{"formula": "aluminium sulfide", "sg": "R-3c", "case": "(10-11) facet, 5.0 Å thick film", "xc": "PBE+D3", "surface energy [J/m^2]": 0.70}
{"formula": "BeZn2S2Se", "sg": "P3m1", "case": "(11-20) facet, 7.5 Å thick film", "xc": "WC", "remark": "doubtful: it includes the strain energy of another functional's geometry", "surface energy [J/m^2]": 0.53}
{"formula": "rock-salt lithium hydride", "case": "(001) facet, 16.1 Å thick film", "xc": "r2SCAN meta-GGA", "electron affinity [eV]": 1.41}
{"formula": "η-TiNi3", "sg": "P63/mmc", "case": "(0001) surface, 10.3 Å film", "xc": "DFT (PBEsol)", "⟨d_NN⟩ [Å]": 2.450, "distance between the top and bottom atomic planes of the slab [Å]": 8.146, "shortest interatomic contact [Å]": 2.425}